C7H11KO9S in P-1 | r2SCAN+rVV10 | average QTAIM atomic volume of K: 18.8 Å³ | average QTAIM atomic volume of H: 3.0 Å³ | average QTAIM atomic volume of C: 9.5 Å³ | average QTAIM atomic volume of O: 17.2 Å³ | average QTAIM atomic volume of S: 5.1 Å³
Cs3Rb2AgCl6 (cesium rubidium silver chloride) in C2/m | r2SCAN+rVV10 | average QTAIM atomic volume of Cs: 38.8 Å³ | average QTAIM atomic volume of Rb: 28.1 Å³ | average QTAIM atomic volume of Ag: 22.4 Å³ | average QTAIM atomic volume of Cl: 35.9 Å³
Y2MnF8 (yttrium manganese fluoride) in C2/m | r2SCAN+U | average QTAIM atomic volume of Y: 11.4 Å³ | average QTAIM atomic volume of Mn: 10.6 Å³ | average QTAIM atomic volume of F: 12.0 Å³
CsAm2Cl8 (cesium americium chloride) in C2/m | r2SCAN+rVV10 | average QTAIM atomic volume of Cs: 34.2 Å³ | average QTAIM atomic volume of Am: 18.3 Å³ | average QTAIM atomic volume of Cl: 27.6 Å³
NaTl2YF6 (sodium thallium yttrium fluoride) in C2/m | r2SCAN | average QTAIM atomic volume of Na: 7.8 Å³ | average QTAIM atomic volume of Tl: 28.4 Å³ | average QTAIM atomic volume of Y: 12.0 Å³ | average QTAIM atomic volume of F: 15.7 Å³
ScHfPTe in R3m | r2SCAN | average QTAIM atomic volume of Sc: 12.1 Å³ | average QTAIM atomic volume of Hf: 14.3 Å³ | average QTAIM atomic volume of P: 25.5 Å³ | average QTAIM atomic volume of Te: 33.4 Å³
BaMg2As2 in I4/mmm | r2SCAN+rVV10 | average QTAIM atomic volume of Ba: 29.1 Å³ | average QTAIM atomic volume of Mg: 6.5 Å³ | average QTAIM atomic volume of As: 42.8 Å³
Rb2LiGdCl6 (rubidium lithium gadolinium chloride) in Fm-3m | r2SCAN+rVV10 | average QTAIM atomic volume of Rb: 29.2 Å³ | average QTAIM atomic volume of Li: 3.5 Å³ | average QTAIM atomic volume of Gd: 15.6 Å³ | average QTAIM atomic volume of Cl: 32.7 Å³
FrKI2 (francium potassium iodide) in R-3m | r2SCAN+rVV10 | average QTAIM atomic volume of Fr: 47.0 Å³ | average QTAIM atomic volume of K: 23.6 Å³ | average QTAIM atomic volume of I: 63.5 Å³
P4O8 in C2/c | r2SCAN+rVV10 | average QTAIM atomic volume of P: 8.3 Å³ | average QTAIM atomic volume of O: 15.7 Å³
USe2Cl2 in C2/m | r2SCAN+rVV10 | average QTAIM atomic volume of U: 19.0 Å³ | average QTAIM atomic volume of Se: 30.9 Å³ | average QTAIM atomic volume of Cl: 29.1 Å³
tin monosulfide (SnS) in Cmcm | r2SCAN+rVV10 | average QTAIM atomic volume of Sn: 30.5 Å³ | average QTAIM atomic volume of S: 29.4 Å³